DFT results

ZrSSe (R3m), sheet, 1 layer / DFT-LDA (remark: doubtful) / electron affinity 5.88 eV
B1 NbC, substitutional tantalum on the niobium site (Ta_Nb), on 1 of 16 sublattice sites / GGA-PBEsol / electronic density of states near the Fermi level (within about 0.4 eV) 0.357 states/eV per atom
C5Si3 (P3m1) / rev-vdW-DF2 / ΔH_f 0.22 eV atom⁻¹
Hf5TiC6 (100) (C2/m, No. 12), 4.8 Å slab / GGA-PBEsol / surface energy 3.95 J/m^2